Simulation summary

At the HSE06-D3//r2SCAN+rVV10 level, HfCp(NMe2)3 adsorbed on dried amorphous SiO2, with strained, exposed Si and 1.4 free OH per nm² (non-dissociative adsorption, θ = 0.69 nm⁻²) (remark: the same calculation in r2SCAN+rVV10 missed its lab check; partly dissociated, with a bond stretched by over 18%; one small patch, and a learned potential made the glass; the surface is metastable, as it has a lower form) shows a ΔE_ads (negative means binding) of -3.59 eV.